[GGA-PBEsol] Pd3Se (space group No. 63): DOS within ~0.2 eV of E_F = 0.422 states/eV per atom, Hill shear modulus = 33.25 GPa, VRH Young's modulus = 92.16 GPa, Poisson's ratio (Voigt–Reuss–Hill average) = 0.386, longitudinal wave velocity of the polycrystalline aggregate = 4.143 km/s, transverse elastic wave velocity in the polycrystal = 1.787 km/s
[r²SCAN] Pb5Se2Te3 (space group No. 71), S_{Se}, substituted fraction x = 1/6: calculated max. energy gap near E_F = 0.816 eV, calculated E_LUMO − E_HOMO = 0.816 eV